First-principles data

* Al₃CoCu₂Li₂Zr in Amm2: r2SCAN+rVV10 atomic volume 14 A^3/atom
* CrCuGeS₄ in C2/m, neutral vacant Ge site (Vac_Ge), 28-atom cell: DFT (PBEsol) (remark: doubtful: it relaxed to a cell whose proportions differ from the given one's by over 8%) total spin magnetic moment of the cell 0.000 μB, max. atomic spin moment ms 1.843 μB
* N₇NbTi₅Zr in Cm, P-for-N substitution (P_N) (site 1 of 7), 1 in 21: r2SCAN meta-GGA DOS within ~0.4 eV of EF 0.422 states/eV per atom
* GePt₂Y(110) surface in Pnma, 7.6 Å film: MS-PBEl (remark: doubtful: it includes the strain energy of another functional's geometry) γ_surf 1.3 J/m²
* Al₂InTi₃ in P4/mmm, Nb-for-Ti substitution (Nb_Ti) (next to 8 Al and 4 Ti), 1 in 12: r2SCAN meta-GGA lattice constant a 2.881 Å, cell length c 12.32 Å, ⟨d⟩ from the doped site to its 12 NNs 2.856 Å, change in average atomic volume 0.217 %
* I₃Np(0001) surface in P6₃/m, 6.8 Å film: optPBE-vdW (remark: not the ground state) total magnetic moment per atom 1.0 μB per atom
* AuCsSe₃(110) surface in C2/c, 11.0 Å film: r2SCAN meta-GGA conduction band minimum below the vacuum level 3.6 eV
* Ge₃Se₄(010) surface in C2/m, 5.6 Å film: PBEsol+D3(BJ) ionization potential (IP) 4.6 eV
* O₄TiW(110) surface in Pmc2₁, 3.6 Å film: r2SCAN+rVV10 calculated min. direct gap 0.662 eV
* Ba₂IrO₆Zn in Fm-3m: HLE16 (remark: not the ground state; doubtful) calculated largest energy gap near the Fermi level 0.500 eV
* CrHf₂N₅TiW in Imm2: SevenNet-0 (machine-learned potential) formation energy from the elements -1.1 eV per atom
* B₃Nb₂(001) surface in Cmcm, 4.7 Å film: HSE06 hybrid DFT (remark: doubtful) DOS within ~0.2 eV of EF 0.315 states/eV per atom
* AgBaBiS₃ in P2₁/m: GW (G0W0 from r2SCAN) calculated Eg 1.8 eV
* PPdS in Pbcn: HSE06+D3 calculated Eg 2.0 eV [experiment: optical gap 1.38 eV (single crystal, 298 K, optical transmission)]
* Mn₈Nb₃W in P3m1, Cu-for-Mn substitution (Cu_Mn) (site 2 of 4), 1 in 24: r2SCAN meta-GGA (remark: doubtful: the cells may differ in a second way, such as a distortion that only some of them made, so their differences needn't come from the stated change) substitutional energy 0.1 eV
* WMo2Ru3 in P-6m2, (11-20) surface, 5.5 Å film: HSE06 hybrid DFT (remark: doubtful: it includes the strain energy of another functional's geometry) γ_surf 2.9 J/m²
* CoGa₃Ni₂(110) surface in P4/mmm, 8.0 Å film: r2SCAN meta-GGA calculated Eg 0.0 eV
* CKNSe(010) surface in Pbcm, 13.4 Å film: HSE06@PBE calculated Eg 4.6 eV
* Ba₄In₂O(001) surface in I4₁/amd, 7.6 Å film: DFT (PBEsol) E_vac − EF 2.5 eV
* LaCo2Ga5 in Immm, (100) surface, 6.0 Å film: r2SCAN+rVV10 DOS within ~0.2 eV of EF 0.817 states/eV per atom
* AsIn₃Sb₂ in Cm, neutral Sb interstitial (Sbᵢ), 24-atom cell: DFT (PBEsol) DOS within ~0.4 eV of EF 0.392 states/eV per atom
* Al₉Mo₂Ni in P1, neutral Mo on the Al site (Mo_Al) (site 5 of 5), 36-atom cell, from the pure elements: r2SCAN meta-GGA energy of formation 0.6 eV
* ε-Fe₃Ge, Ru-for-Fe substitution (Ru_Fe), 1 in 18: HSE06 hybrid DFT (remark: doubtful: the cells may differ in a second way, such as a distortion that only some of them made, so their differences needn't come from the stated change) DOS within ~0.4 eV of EF 0.348 states/eV per atom, spin polarization ratio near the Fermi energy -25.48 %, total spin magnetic moment of the cell 50.06 μB, max. atomic spin moment ms 3.120 μB
* Ag₄Au(110) surface in I4/m, 13.6 Å film: r2SCAN meta-GGA E_vac − EF 4.1 eV